Calculated properties

Task: estimate the rSCAN result for PdPt3Ge4 (space group Pm, #6) (remark: doubtful: it includes the strain energy of another functional's geometry).
Answer: mixing enthalpy with respect to Pnma PtGe and Pnma PdGe -9.511 meV/atom